Computed values

Task: estimate the r2SCAN result for the (110) Au2Tm surface (I4/mmm) (Au2Tm termination above Au2Tm).
Answer: surface energy σ 1.09 J/m2

Q: What does r2SCAN give for the (10-11) TiS surface (P63/mmc) (a half-occupied layer of Ti termination above S)?
A: The surface energy σ is 1.30 J/m2.

Q: What does r2SCAN give for the (001) beta-Mo3Gd2O12 surface (P-421m) (O termination above Mo)?
A: The surface energy σ is 0.57 J/m2.

Task: estimate the r2SCAN result for the (211) BiNb3 surface (Pm-3n) (Nb termination above NbBi).
Answer: surface energy σ 1.82 J/m2

Task: estimate the r2SCAN result for the (010) GaAgSeS surface (Cc) (AgSe termination above Ga).
Answer: surface energy σ 0.39 J/m2

Task: estimate the r2SCAN+U result for the (011) surface of Sr3Fe2O5 (Immm) (ending in half a plane of O over Fe, O and Sr).
Answer: surface energy σ 0.92 J/m2

Task: estimate the r2SCAN result for the (10-10) CoFe5 surface (P-3m1) (2 Fe termination above FeCo).
Answer: surface energy σ 2.71 J/m2

Task: estimate the r2SCAN result for the (100) GaMg3Sr surface (P21/m) (Mg termination above Sr).
Answer: surface energy σ 0.65 J/m2